Calculated properties

At the r²SCAN with hybrid band edges level, a-Al0.9Pr0.1O0.91N0.39 in contact with GaN (remark: a learned potential made the glass; 4f levels left out) shows a hole barrier from GaN into Al0.9Pr0.1O0.91N0.39 of -0.131 eV.